Computed values

AlH(CH3)2 adsorbed on Al/Sc-terminated Al3Sc(111) precovered with 16.4 Al per nm² (1.16 nm² cell) was studied in rev-vdW-DF2 (remark: this method missed its lab check on clean surfaces; the surface itself rearranges; the layer rearranges into a lower form than its reference; an adsorbed state may be short-lived), where its E_ads (negative if bound) equals -1.55 eV and its coverage-induced change in adsorption energy from the clean surface (positive if weaker) equals 0.08 eV.

Within rev-vdW-DF2//r2SCAN+rVV10, tBuCOOH adsorbed on amorphous SiO2 with 4.1 OH per nm² (molecular adsorption, coverage 0.69 nm⁻²) (remark: the same calculation in r2SCAN+rVV10 missed its lab check; one small patch, and a learned potential made the glass; the surface is metastable, as it has a lower form) is found to have an adsorption energy E_ads (negative = exothermic) of -1.24 eV.

Within rev-vdW-DF2, CH2CHC(O)CHCHCCH adsorbed on Mo(110) (remark: this method missed its lab check) is found to have an E_ads (negative if bound) of -7.27 eV and a formation energy referenced to gas-phase CH4, H2O and H2 of 4.32 eV.

adsorbed WCl5 on a bare α-Al2O3 (0001) surface (molecular adsorption, coverage 0.73 nm⁻²) was studied in r2SCAN+rVV10 (remark: not checked against measurements; at best metastable, as a reacted form is lower in r2SCAN+rVV10; a bond of the surface opens), where its adsorption energy E_ads (negative = exothermic) equals -3.15 eV.

Within RPBE-D3//r2SCAN+rVV10, HCl adsorbate on a clean GaP(110) substrate (molecular adsorption, coverage 0.80 nm⁻²) (remark: the same calculation in r2SCAN+rVV10 missed its lab check; at best metastable, as a reacted form is lower in r2SCAN+rVV10) is found to have an adsorption energy E_ads (negative = exothermic) of -0.24 eV.

SF4 bound to hydroxylated monoclinic HfO2(-111), areal OH densities: terminal 2.3/nm², bridging 2.3/nm² (molecular adsorption, coverage 0.76 nm⁻²) was studied in r2SCAN+rVV10 (remark: not checked against measurements; partly dissociated, with a bond stretched by over 18%; at best metastable, as a reacted form is lower in r2SCAN+rVV10), where its adsorption energy E_ads (negative = exothermic) equals -1.27 eV.

Within vdW-DF2, atomic N adsorbed on bare RuO2(110) (coverage 0.85 per nm²) (remark: the same calculation in r2SCAN+rVV10 missed its lab check; at best metastable, as a reacted form is lower in r2SCAN+rVV10) is found to have an adsorption energy E_ads (negative = exothermic) of -3.87 eV and an Ead referenced to 0.5 N2 of 1.25 eV.

Within RPBE//rev-vdW-DF2, AlBr2Cl/Al3Ti(110) (Al-terminated) (remark: the same calculation in rev-vdW-DF2 missed its lab check) is found to have an E_ads (negative if bound) of -1.26 eV and a formation energy referenced to solid Al and gas-phase HBr, HCl and H2 of -4.16 eV.

adsorbed CO2 on β-Si3N4(0001) terminated with 6.0 F plus 6.0 NH per nm² (molecular adsorption, coverage 0.67 nm⁻²) was studied in rev-vdW-DF2//r2SCAN+rVV10 (remark: not checked against measurements), where its adsorption energy E_ads (negative = exothermic) equals -0.19 eV.

Within vdW-DF2, HF on clean CoSi2(111) with a Si-Co-Si trilayer termination (molecular adsorption, coverage 0.91 nm⁻²) (remark: not checked against measurements) is found to have an adsorption energy E_ads (negative = exothermic) of -0.19 eV.

Within RPA@PBEsol//r2SCAN+rVV10, adsorbed SiCl4 on clean anatase-TiO2(101) (molecular adsorption, coverage 0.86 nm⁻²) (remark: not checked against measurements; at best metastable, as a reacted form is lower in r2SCAN+rVV10) is found to have an adsorption energy E_ads (negative = exothermic) of -0.51 eV.

adsorbed SiFI3 on silicon-terminated MoSi2(10-11) (hexagonal polymorph) was studied in r2SCAN+rVV10//rev-vdW-DF2 (remark: the same calculation in rev-vdW-DF2 missed its lab check), where its E_ads (negative if bound) equals -0.70 eV and its formation energy (gas-phase reference states: HF, SiH4, HI, H2) equals -4.02 eV.

CH3C(CH3)NH/Mo3Si(110) (Si-terminated) was studied in r2SCAN+rVV10//rev-vdW-DF2 (remark: the same calculation in rev-vdW-DF2 missed its lab check), where its E_ads (negative if bound) equals -1.44 eV and its formation energy referenced to gas-phase CH4, NH3 and H2 equals 2.09 eV.

Within rev-vdW-DF2, HCl/NbSi2(10-12) (Si-terminated) (remark: this method missed its lab check) is found to have an E_ads (negative if bound) of -0.23 eV.

I adatom on Ru(0001) precovered with 7.9 Cl atoms per nm² (in-plane cell area 1.02 nm²) was studied in r2SCAN+rVV10//rev-vdW-DF2 (remark: the same calculation in rev-vdW-DF2 missed its lab check on clean surfaces), where its E_ads (negative if bound) equals -1.93 eV and its coverage-induced change in adsorption energy from the clean surface (positive if weaker) equals 1.97 eV.

Within rev-vdW-DF2, MeCHO adsorbed on TiN(111), with a full layer of NH in the places of the next N (coverage 1.08 per nm², intact) (remark: not checked against measurements; an idealized termination) is found to have an adsorption energy E_ads (negative = exothermic) of -0.28 eV.

WCl5 on O-precovered Ir(111) (quarter monolayer, fcc hollows, 2×2 periodicity) (molecular adsorption, coverage 0.98 nm⁻²) was studied in rev-vdW-DF2 (remark: not checked against measurements; a bond of the surface opens), where its adsorption energy E_ads (negative = exothermic) equals -3.27 eV.

BuSH adsorbed on 4H-SiC(0001), with one OH on each top Si atom (molecular adsorption, coverage 1.02 nm⁻²) was studied in RPBE-D3//r2SCAN+rVV10 (remark: not checked against measurements; an idealized termination), where its adsorption energy E_ads (negative = exothermic) equals -0.51 eV.

Within rev-vdW-DF2//r2SCAN+rVV10, NO adsorbed on bare Ge(100), with buckled dimers (p(2×2)) (coverage 0.78 per nm², intact) (remark: the same calculation in r2SCAN+rVV10 missed its lab check) is found to have an adsorption energy E_ads (negative = exothermic) of -0.87 eV.

NEt3 adsorbed on Si(100)-(2×1), with one OH and one H on each dimer, and every OH on the same side of the row (molecular adsorption, coverage 0.85 nm⁻²) was studied in r2SCAN+rVV10 (remark: not checked against measurements), where its adsorption energy E_ads (negative = exothermic) equals -0.89 eV.

Within vdW-DF2, CF3CH2OH adsorbed on the clean Cu(111) surface (molecular adsorption, coverage 1.14 nm⁻²) (remark: the same calculation in r2SCAN+rVV10 missed its lab check) is found to have an adsorption energy E_ads (negative = exothermic) of -0.31 eV.

CH3CH2OH adsorbed on the Rh(111) surface precovered with 6.0 × 10^14 Cl atoms/cm² (in-plane cell area 1.01 nm²) was studied in optB88-vdW//rev-vdW-DF2 (remark: the same calculation in rev-vdW-DF2 missed its lab check on clean surfaces), where its E_ads (negative if bound) equals -0.96 eV and its coverage-induced change in adsorption energy from the clean surface (positive if weaker) equals -0.15 eV.

Within r2SCAN+rVV10//rev-vdW-DF2, Al(dmap)(CH3)2 adsorbed on Al-terminated θ-CuAl2(001) (dmap: 1-dimethylamino-2-propoxide) (remark: the same calculation in rev-vdW-DF2 missed its lab check) is found to have an E_ads (negative if bound) of -1.79 eV and an E_f [Al(s)/CH4(g)/H2O(g)/NH3(g)/H2(g) references] of 3.00 eV.